Mg on the Ga site in monoclinic gallium oxide (octahedral Ga site, -1 charge state, phonon-carrier scattering neglected, defect concentration 1×10²⁰ cm⁻³, lattice parameters b < c < a) was studied in HSE06 (partly with r²SCAN force constants) + T-matrix and Boltzmann transport (remark: the same calculation in r2SCAN missed its lab check on dopants that give free carriers; the defect's scattering is probably a little low), where its lattice thermal conductivity along the a axis at 300 K equals 11.9 W m⁻¹ K⁻¹, its lattice thermal conductivity along the b axis at 300 K equals 18.9 W m⁻¹ K⁻¹ and its lattice thermal conductivity perpendicular to the ab plane at 300 K equals 16.0 W m⁻¹ K⁻¹.